First-principles data

Within r2SCAN, the lithium–carbon complex (Li_i–C_O) in β-gallium(III) oxide (charge state +1, at the O site coordinated by 3 Ga at 1.84–1.94 Å) (remark: such values missed their lab check, which had only other elements) is found to have an initial-state Ga 2p core-level binding-energy shift relative to the perfect crystal, averaged over 2 atoms 1.6 Å from the defect center of 0.29 eV, an initial-state Ga 2p core-level binding-energy shift relative to the perfect crystal, averaged over 2 atoms 3.0 Å from the defect center of 0.63 eV, a Ga 2p initial-state CLS (binding-energy scale, perfect-crystal reference) of one atom at a distance of 3.2 Å from the defect centre of 0.03 eV, a Ga 2p initial-state CLS (binding-energy scale, perfect-crystal reference) of one atom at a distance of 4.0 Å from the defect centre of 0.67 eV, a gallium 2p initial-state core-level shift (CLS) in binding energy with respect to the pristine crystal, for the one atom with the lower value among 2 inequivalent types 4.1 Å from the center of the defect of 0.48 eV and an initial-state Ga 2p core-level shift (CLS, binding-energy scale) from pristine bulk for one atom in the shell 4.1 Å from the defect center, higher in value of the shell's 2 site classes of 0.70 eV.

The beryllium–indium complex (Be_i–In_Ga) in hexagonal gallium(III) nitride (q = +2) was studied in r2SCAN (remark: such values missed their lab check, which had only other elements), where its initial-state Ga 2p core-level binding-energy shift relative to the perfect crystal, averaged over 2 atoms 2.0 Å from the defect center equals 1.35 eV, its Ga 2p initial-state CLS (binding-energy scale, perfect-crystal reference) of one atom at a distance of 2.3 Å from the defect centre equals 1.01 eV, its initial-state ΔEB(Ga 2p) w.r.t. perfect crystal (avg. of 2 atoms at r = 3.9 Å from defect center, lower-valued of 2 site types at this r) equals 0.99 eV and its initial-state Ga 2p core-level shift (CLS, binding-energy scale) from pristine bulk for one atom in the shell 3.9 Å from the defect center, higher in value of the shell's 2 site classes equals 1.34 eV.

The oxygen–oxygen complex (O_P–O_P) in zincblende gallium(III) phosphide (q = -2) was studied in r2SCAN (remark: such values missed their lab check, which had only other elements; one k-point can split like atoms by about 0.3 eV), where its Ga 2p initial-state CLS (binding-energy scale, perfect-crystal reference) of one atom at a distance of 1.9 Å from the defect centre equals -0.84 eV, its Ga 2p initial-state CLS (binding-energy scale, perfect-crystal reference) of one atom at a distance of 2.1 Å from the defect centre equals -0.11 eV, its Ga 2p initial-state CLS (binding-energy scale, perfect-crystal reference) of one atom at a distance of 2.4 Å from the defect centre equals -0.42 eV, its Ga 2p initial-state CLS (binding-energy scale, perfect-crystal reference) of one atom at a distance of 2.9 Å from the defect centre equals -0.53 eV, its Ga 2p initial-state CLS (binding-energy scale, perfect-crystal reference) of one atom at a distance of 3.0 Å from the defect centre equals -0.06 eV and its P 2p initial-state CLS (binding-energy scale, perfect-crystal reference) of one atom at a distance of 3.1 Å from the defect centre equals -0.93 eV.

Within r2SCAN, Ga on Sb's site in zinc-blende GaSb (space group F-43m) (charge -2) (remark: such values missed their lab check, which had only other elements; one k-point can split like atoms by about 0.3 eV) is found to have a Ga 2p initial-state CLS (binding-energy scale, perfect-crystal reference) of one atom at a distance of 0.0 Å from the defect centre of -1.90 eV, an initial-state Ga 2p core-level binding-energy shift relative to the perfect crystal, averaged over 4 atoms 2.4 Å from the defect center of -0.92 eV and an initial-state Sb 3d core-level binding-energy shift relative to the perfect crystal, averaged over 11 atoms 4.3 Å from the defect center of -0.44 eV.

The copper–boron complex (Cu_Ga–B_Ga) in zincblende gallium(III) arsenide (q = 0) was studied in r2SCAN (remark: such values missed their lab check, which had only other elements; the ground state's spin is unsure; one k-point can split like atoms by about 0.3 eV), where its gallium 2p initial-state core-level shift (CLS) in binding energy with respect to the pristine crystal, for the one atom with the lower value among 2 inequivalent types 3.3 Å from the center of the defect equals -0.06 eV, its gallium 2p initial-state chemical shift in binding energy, referenced to the perfect lattice and averaged over the 2 atoms in the higher-valued of 2 distinct sets lying 3.3 Å from the centre of the defect equals 0.04 eV, its Ga 2p initial-state CLS (binding-energy scale, perfect-crystal reference) of one atom at a distance of 3.4 Å from the defect centre equals -0.10 eV, its initial-state Ga 2p core-level binding-energy shift relative to the perfect crystal, averaged over 2 atoms 4.5 Å from the defect center equals -0.18 eV, its Ga 2p initial-state CLS (binding-energy scale, perfect-crystal reference) of one atom at a distance of 5.1 Å from the defect centre equals 0.02 eV and its Ga 2p initial-state CLS (binding-energy scale, perfect-crystal reference) of one atom at a distance of 5.2 Å from the defect centre equals 0.02 eV.